crystal	system	method	remark	result
8-formula-unit anatase TiO2 cell containing 2 Sc_Ti and 1 oxygen vacancy (V_O)	most stable ordering identified (P1), optimized at zero stress, undistorted anatase axes labeled so that a ≤ b, single-domain state at 0 K and fixed strain	r2SCAN+rVV10 with PBEsol's Born charges and ε∞	this method missed its lab check; the anatase cell is probably only metastable; the anatase cell is partly reconstructed	dielectric constant along b between fields of ±1 MV/cm 25.7; b-axis induced polarization at E = 1 MV/cm (stiffer bias polarity) 2.17 μC cm⁻²; stored energy density U under an electric field of 1 MV/cm in the less polarizable sense along b 1.08 J/cm³; induced dipole moment per unit volume at 1 MV/cm along the dielectrically softer sense of b 2.21 μC cm⁻²; energy storage density at 1 MV/cm along b, in the softer direction 1.10 J/cm³
Ruddlesden-Popper Ba2ZrO4	stress-free, space group I4/mmm, the ideal Ruddlesden-Popper cell's axes a ≤ b, single domain at 0 K and fixed strain	r2SCAN+rVV10 with PBEsol's Born charges and ε∞	not checked against measurements; functionals give different space groups	dielectric constant along b between fields of ±1 MV/cm 40.5; induced polarisation along the b axis at 1 MV/cm 3.49 μC cm⁻²; dielectric energy density at an applied field of 1 MV/cm in the b direction 1.74 J/cm³
8-formula-unit anatase TiO2 supercell with 6 Hf substituted for Ti	one unstressed quasirandom C2/m supercell, prototype anatase axes ordered a ≤ b, constant-strain values for one domain at 0 K	r2SCAN+rVV10 with PBEsol's Born charges and ε∞	this method missed its lab check	secant permittivity along a between ±1 MV/cm 21.3; dielectric polarisation induced along a by a 1 MV cm⁻¹ field 1.80 μC cm⁻²; energy storage density (ESD) for a field of 1 MV/cm parallel to a 0.90 J/cm³
SmAlO3 with the perovskite structure	Pnma, relaxed to zero stress, pseudocubic a ≤ b ≤ c, monodomain, T = 0 K, strain held fixed	r2SCAN+rVV10 with PBEsol's Born charges and ε∞	not checked against measurements	relative permittivity ε_r in the c direction from the D–E chord between ±1 MV/cm 20.4; induced polarization ΔP_c (E ∥ c, 1 MV/cm) 1.72 μC cm⁻²; stored energy density at 1 MV/cm along the c axis 0.86 J/cm³
anatase-phase TiO2 in which 1 Ga and 1 P replace Ti atoms in a cell of 8 formula units	most stable ordering identified (P1), optimized at zero stress, undistorted anatase axes labeled so that a ≤ b, single-domain state at 0 K and fixed strain	DFT-PBEsol	the same calculation in r2SCAN+rVV10 missed its lab check; the cell is polar, so this may be a frozen ferroelectric's response	dielectric constant along b between fields of ±1 MV/cm 37.8; b-axis induced polarization at E = 1 MV/cm (stiffer bias polarity) 3.23 μC cm⁻²; stored energy density U under an electric field of 1 MV/cm in the less polarizable sense along b 1.61 J/cm³; induced dipole moment per unit volume at 1 MV/cm along the dielectrically softer sense of b 3.29 μC cm⁻²; energy storage density at 1 MV/cm along b, in the softer direction 1.65 J/cm³
Ba-alloyed SrHfO3 perovskite with 6 Ba on the Sr sublattice per 8 formula units	one SQS supercell relaxed to zero stress, P2/m symmetry, a_pc ≤ b_pc ≤ c_pc, monodomain, fixed-strain response at T = 0 K	DFT-PBEsol	not checked against measurements; its symmetry isn't settled	dielectric constant along b between fields of ±1 MV/cm 44.4; induced polarisation along the b axis at 1 MV/cm 3.84 μC cm⁻²; dielectric energy density at an applied field of 1 MV/cm in the b direction 1.92 J/cm³
perovskite NaTaO3	(001) film at +1% biaxial strain, space group P21/m, pseudocubic axes a ≤ b, single domain at 0 K and fixed strain	DFT-PBEsol	the same calculation in r2SCAN+rVV10 missed its lab check; the soft mode is very sensitive to the pseudopotentials	out-of-plane differential permittivity averaged over fields from −1 to +1 MV/cm 116; out-of-plane induced polarization at 1 MV/cm 10.16 μC cm⁻²; electrostatic energy density stored at 1 MV/cm along the film normal 4.67 J/cm³
16-formula-unit anatase TiO2 cell containing 2 Al_Ti and 1 oxygen vacancy (V_O)	single SQS, zero stress, space group P1, ideal anatase axes with a ≤ b, single domain at 0 K and constant strain	r2SCAN+rVV10 with PBEsol's Born charges and ε∞	this method missed its lab check	dielectric constant along b between fields of ±1 MV/cm 41.6; b-axis induced polarization at E = 1 MV/cm (stiffer bias polarity) 3.57 μC cm⁻²; stored energy density U under an electric field of 1 MV/cm in the less polarizable sense along b 1.78 J/cm³; induced dipole moment per unit volume at 1 MV/cm along the dielectrically softer sense of b 3.61 μC cm⁻²; energy storage density at 1 MV/cm along b, in the softer direction 1.81 J/cm³
KTaO3 with the perovskite structure	(001) film at 0% biaxial strain, space group Pm-3m, pseudocubic axes a ≤ b, single domain at 0 K and fixed strain	DFT-PBEsol	the same calculation in r2SCAN+rVV10 missed its lab check; the soft mode is very sensitive to the pseudopotentials	out-of-plane differential permittivity averaged over fields from −1 to +1 MV/cm 152; out-of-plane induced polarization at 1 MV/cm 13.39 μC cm⁻²; electrostatic energy density stored at 1 MV/cm along the film normal 4.98 J/cm³
Sr3Ti2O7 member of the Ruddlesden-Popper homologous series	(001)-oriented single-domain I4/mmm film, misfit strain u_m = 0%, parent RP axes ordered a ≤ b, 0 K, fixed-strain boundary conditions	DFT-PBEsol	the same calculation in r2SCAN+rVV10 missed its lab check	out-of-plane differential permittivity averaged over fields from −1 to +1 MV/cm 29.5; out-of-plane induced polarization at 1 MV/cm 2.52 μC cm⁻²; electrostatic energy density stored at 1 MV/cm along the film normal 1.26 J/cm³
PbTiO3 with the perovskite structure	(001)-oriented film under -2% biaxial strain, space group P4mm, pseudocubic axes with a ≤ b, single domain, 0 K, constant strain	r2SCAN+rVV10 with PBEsol's Born charges and ε∞	this method missed its lab check; the cell is polar, so this may be a frozen ferroelectric's response	out-of-plane differential permittivity averaged over fields from −1 to +1 MV/cm 26.3; change in out-of-plane polarization from 0 to 1 MV/cm, for the stiffer sign of the field 2.19 μC cm⁻²; volumetric energy storage density (ESD) at 1 MV/cm across the film thickness in the stiffer bias polarity 1.08 J/cm³
perovskite SrTiO3	(001) film at +0.5% biaxial strain, space group Ima2, pseudocubic axes a ≤ b, single domain at 0 K and fixed strain	r2SCAN+rVV10 with PBEsol's Born charges and ε∞	this method missed its lab check; the cell is polar, so this may be a frozen ferroelectric's response; its symmetry isn't settled; omits the quantum motion that keeps real SrTiO3 non-polar	out-of-plane differential permittivity averaged over fields from −1 to +1 MV/cm 192; out-of-plane induced polarization at 1 MV/cm 16.89 μC cm⁻²; electrostatic energy density stored at 1 MV/cm along the film normal 6.04 J/cm³
8-formula-unit anatase TiO2 supercell with 1 Sn substituted for Ti	(001) thin film, 0% in-plane biaxial strain, P-42m, ideal anatase setting with a ≤ b, single domain, clamped cell, 0 K	DFT (LDA)	the same calculation in r2SCAN+rVV10 missed its lab check	out-of-plane differential permittivity averaged over fields from −1 to +1 MV/cm 22.9; out-of-plane induced polarization at 1 MV/cm 1.94 μC cm⁻²; electrostatic energy density stored at 1 MV/cm along the film normal 0.96 J/cm³
rutile TiO2 codoped with 2 Al_Ti and 2 Cl_O per 8 f.u.	lowest-energy ordering found, stress-free Cm structure, ideal rutile setting with a ≤ b, clamped single-domain response at 0 K	r2SCAN+rVV10 with PBEsol's Born charges and ε∞	this method missed its lab check; the cell is polar, so this may be a frozen ferroelectric's response; undoped rutile TiO2 comes out much too soft	relative permittivity ε_r in the c direction from the D–E chord between ±1 MV/cm 42.7; field-induced polarization at 1 MV/cm along c (stiffer field polarity) 3.68 μC cm⁻²; stored energy density at 1 MV/cm along c (stiffer field polarity) 1.83 J/cm³; electric polarisation induced by a 1 MV/cm field in the more polarisable sense of the c axis 3.71 μC cm⁻²; dielectric energy storage density at 1 MV/cm along the more polarizable of the +c and −c directions 1.84 J/cm³
perovskite-type SrHfO3 co-doped on the Hf sublattice with 1 Y and 1 Ta per 8 formula units	lowest arrangement found, stress-free, space group P-1, pseudocubic axes a ≤ b ≤ c, single domain at 0 K and fixed strain	r2SCAN+rVV10 with PBEsol's Born charges and ε∞	not checked against measurements	secant permittivity along a between ±1 MV/cm 36.3; dielectric polarisation induced along a by a 1 MV cm⁻¹ field 3.13 μC cm⁻²; energy storage density (ESD) for a field of 1 MV/cm parallel to a 1.56 J/cm³
rutile TiO2 codoped with 2 P_Ti and 2 N_O per 8 f.u.	lowest-energy ordering found, stress-free lattice, symmetry C2, ideal rutile axes chosen so that a ≤ b, single domain, mechanically clamped response at 0 K	DFT (LDA)	the same calculation in r2SCAN+rVV10 missed its lab check; the rutile cell is partly reconstructed; the cell is polar, so this may be a frozen ferroelectric's response; undoped rutile TiO2 comes out much too soft	relative permittivity ε_r in the c direction from the D–E chord between ±1 MV/cm 51.9; induced polarization ΔP_c (E ∥ c, 1 MV/cm) 4.51 μC cm⁻²; stored energy density at 1 MV/cm along the c axis 2.24 J/cm³